Simulation summary

We ran HSE06 hybrid DFT on the (010) surface of V2Ti2O7 in P-1 (5.0 Å film) and found that its ionisation energy is 6.28 eV.